DFT results

Compound, Space group, System, Functional, Distance from As to its nearest atom (on the site nearest the fault plane) [Å], Distance from As to its nearest atom (far from the fault) [Å], Relaxation volume (far from the fault) [Å³]
Hf, P63/mmc, As on Hf's site at the I2 stacking fault on (0001), r2SCAN, 3.071, 3.077, -10.0